DFT (r2SCAN) run on AlAs (space group F-43m, cubic), in hydrostatic tension finished: strain energy at 0.8% mean linear strain = 3.1 meV per atom, strain energy at 2% mean linear strain = 18.5 meV per atom, strain energy at 4% mean linear strain = 69.0 meV per atom, strain energy at 6% mean linear strain = 145.5 meV per atom, strain energy at 8% mean linear strain = 242.7 meV per atom, strain energy at 10% mean linear strain = 356.2 meV per atom
DFT (r2SCAN) run on MoP (space group P-6m2, hexagonal), WC-type structure, in shear on (0001) along [2-1-10], other stresses relaxed finished: energy increase ΔE relative to the unsheared crystal at 1.4% shear strain = 1.5 meV per atom, energy increase ΔE relative to the unsheared crystal at 3.5% shear strain = 9.6 meV per atom, energy increase ΔE relative to the unsheared crystal at 7% shear strain = 37.9 meV per atom, energy increase ΔE relative to the unsheared crystal at 10.5% shear strain = 83.2 meV per atom, energy increase ΔE relative to the unsheared crystal at 14% shear strain = 143.0 meV per atom, energy increase ΔE relative to the unsheared crystal at 17.5% shear strain = 214.4 meV per atom
DFT (r2SCAN) run on GaN (space group P63mc), ordered alloy with Al on 1 of 8 Ga sites, wurtzite structure, neutral Ga7AlN8 cell of symmetry P3m1, in tension along [0001], other stresses relaxed finished: E_strain at tensile strain ε = 1% = 1.2 meV per atom, E_strain at tensile strain ε = 2.5% = 7.9 meV per atom, E_strain at tensile strain ε = 5% = 31.1 meV per atom, E_strain at tensile strain ε = 7.5% = 68.4 meV per atom, E_strain at tensile strain ε = 10% = 117.3 meV per atom, E_strain at tensile strain ε = 12.5% = 174.4 meV per atom
DFT (r2SCAN) run on BN (space group P6_3mc, hexagonal), wurtzite structure, in shear on (0001) along [1-100], other stresses relaxed finished: energy increase ΔE relative to the unsheared crystal at 21% shear strain = 265.0 meV per atom, energy increase ΔE relative to the unsheared crystal at 24.5% shear strain = 350.8 meV per atom